CaBi2O4(001) in C2/m, slab thickness = 6.1 Å | DFT (r2SCAN) | surface energy 0.26 J/m²
NaLa2RuO6 in P21/c, Rh substituting for Ru, 1 in 4 | DFT (r2SCAN) (remark: not the ground state; doubtful) | lattice constant a 5.596 Å | lattice constant b 5.925 Å | lattice constant c 9.737 Å | mean distance from the doped site to its 6 nearest neighbours 1.963 Å | change in volume per atom -0.087 %
AuCoF6 in P-1, sheet, 3 layers | r²SCAN+rVV10 | cleavage energy 0.42 J/m²
Ti2Mo3 in R-3m, (11-20) surface, 6.6 Å film | r²SCAN+SOC | surface energy 2.57 J/m²
Ba3CaFe2O9 in P-3m1, Al substituting for Fe, 1 in 4 | hybrid DFT (HSE06) | largest spin moment on one atom 2.827 μB
Ti2As in P31m, point defect Zr_{Ti} (12-fold site), 1 of 18 replaced | DFT (PBEsol) | density of states within about 0.4 eV of the Fermi level 0.932 states/eV per atom
Sc2Bi2Se4TeS in C2/m | r²SCAN+rVV10 | volume 27.3 Å³ per atom
MgHgZnS3 in Imm2 | DFT (PBEsol) (remark: without LO-TO splitting) | highest zone-center phonon frequency 360 cm⁻¹
LaBi2AlO6 in R3, point defect Sr_{La}, 1 of 4 replaced | hybrid DFT (HSE06) (remark: doubtful: this method may have relaxed the cell to another structure than the given one) | calculated widest gap near the Fermi level 2.296 eV | calculated gap between filled and empty levels 1.202 eV
InCrGaF6 in C2 | LDA+U | largest spin moment on one atom 3.747 μB
awaruite (Ni3Fe), point defect Hf_{Fe}, 1 of 8 replaced | DFT (r2SCAN) | lattice constant a 3.541 Å | mean distance from the doped site to its 12 nearest neighbours 2.575 Å | change in volume per atom 2.350 %
CdIn4Sb4S in R3m, (11-20) surface, 4.5 Å film | hybrid DFT (HSE06) | ionization potential 5.26 eV
YTeBr in Pmmn | MACE-MPA-0+D3(BJ) (machine-learned potential) | bulk modulus 23 GPa
MgNi2Al in Fm-3m, neutral Al-on-Mg antisite, 32-atom cell, from the pure elements | r²SCAN-L (remark: doubtful: it includes the strain energy of another functional's geometry) | formation energy -1.09 eV
BaCa2Br6 in P-31m, (11-20) surface, 11.0 Å film | r²SCAN+D3(BJ)+SOC | ionization potential 7.22 eV
Ca9In3N2 in P-3m1 | DFT (r2SCAN) | density of states within about 0.4 eV of the Fermi level 0.696 states/eV per atom
NiCu2Al in R3m | EAM (force field) (remark: doubtful: it relaxed to a cell whose proportions differ from the given one's by over 8%) | volume 12.8 Å³ per atom
NpCl3(0001) in P6_3/m, slab thickness = 4.2 Å | DFT (PBEsol) (remark: doubtful) | work function 4.64 eV
TaTi2Sn2Se10 in P3m1 | r²SCAN+D3(BJ)-ATM+SOC | density of states within about 0.4 eV of the Fermi level 0.295 states/eV per atom
cubic Y2O3 in Ia-3, W substituting for Y (site 2 of 2), 1 in 16 | TM | net spin moment of the cell 3 μB
HfZrTaSe6 in P3m1, point defect P_{Se} (site 2 of 6), 1 of 24 replaced | PET-OMat-S (machine-learned potential) (remark: doubtful: it includes the strain energy of another functional's geometry) | substitution energy 1.74 eV
Cs6Li6Fe6AsS11 in P1 | PBEsol0 (remark: doubtful) | calculated widest gap near the Fermi level 1.831 eV
CaLaAgSe3(001) in P2_1/m, slab thickness = 17.9 Å | hybrid DFT (HSE06) | mean distance to the nearest neighbour 2.835 Å | distance between the film's outermost nuclei 15.84 Å | shortest distance between two atoms 2.624 Å
C49 TiSi2(110), slab thickness = 17.0 Å | DFT (r2SCAN) | surface energy 1.95 J/m²